First-principles data

When Fe1 Mn1 Ni5 Pd1 (P4/mmm, No. 123) (-1.5% biaxial strain in the (001) plane) is calculated with PBEsol, the lattice strain perpendicular to the (001) planes is 1.718 %.